r2SCAN meta-GGA gives ordered Cs0.5Li0.5EuO2 (space group Cmcm, #63) a formation energy from the elements of -2.59 eV atom⁻¹.
r2SCAN meta-GGA predicts that Hf2CoIr intermetallic (space group P4/mmm, #123) has a formation energy from the elements of -0.71 eV atom⁻¹.
r2SCAN meta-GGA gives BiAuO2 (space group C2/m) a formation energy from the elements of -0.78 eV atom⁻¹.
r2SCAN meta-GGA predicts that Sc2Pd2Au intermetallic (space group P4/mbm, #127) has a formation energy from the elements of -0.85 eV atom⁻¹.